Simulation summary

formula, system, method, remark, result
Al(N(CH3)2)3 adsorbed on Al-terminated θ-CuAl2(001) precovered with 2.2 acac per nm², "1.83 nm² cell, acac: acetylacetonate", rev-vdW-DF2, "the surface itself rearranges; the layer rearranges into a higher form than its reference, and a lower one may exist; the layer has a lower arrangement that the search missed", work function change on adsorption -0.50 eV; highest harmonic wavenumber of the adsorbate 3067 cm-1
"cyclo[CCCCHCHCH](ads) on Ti5Si3(0001), Si/Ti-terminated", -, rev-vdW-DF2, the program warned about an electronic state, work function change on adsorption (one adsorbate per 1.44 nm²) -0.24 eV; highest harmonic wavenumber of the adsorbate 3097 cm-1